At the r2SCAN level, Hf15TiO9N15 (R3) shows a volume of 13 Å³/atom.
At the r2SCAN+rVV10 level, LaCaTe₂ (P4/mmm, no. 123) shows a volume of 33 Å³/atom.